1. YZnAsO (R-3m, rhombohedral): SevenNet-0 (machine-learned potential) (remark: without LO-TO splitting) maximum zone-center phonon frequency (no LO-TO splitting) 398 cm-1